{"compound": "polar orthorhombic hafnium oxide", "space_group": "Pca21", "system": "(V_O–V_Hf) defect complex, charge -3, spin 1/2, on the O site with 3 Hf at a mean 2.10 Å, about C1 symmetry, nucleus: O with 4 Hf at 2.12 to 2.24 Å, 2.24 Å from the atom with the most spin", "method": "r2SCAN on HSE06 geometries", "remark": "the electron may be partly the host's own; in a test radical the isotropic part was over 25% off the all-electron value", "isotropic ¹⁷O hyperfine coupling a [MHz]": -16.4, "axial ¹⁷O hyperfine coupling b (A∥ = a + 2b) [MHz]": -1.45}
{"compound": "alpha-quartz silica", "space_group": "P3221", "system": "(V_O–P_Si) defect complex, charge 0, spin 1/2, about C1 symmetry, nucleus: O with 2 Si at 1.61 to 1.64 Å, 1.64 Å from the atom with the most spin, the higher in isotropic coupling's size of 2 such", "method": "DFT-HSE06", "isotropic ¹⁷O hyperfine coupling a [MHz]": -48.5, "axial ¹⁷O hyperfine coupling b (A∥ = a + 2b) [MHz]": -12.6, "quadrupole coupling eQVzz/h of ¹⁷O [MHz]": -4.61, "field-gradient asymmetry η": 0.47, "net spin on the atom (in its Voronoi cell) [electrons]": 0.076, "net s spin on the atom (in its PAW sphere) [electrons]": 0.006}